GeSi5 (Imm2, orthorhombic), applied [100]–[001] shear of +2.4% by PBE (remark: doubtful) => mean electron mass 0.28 m_e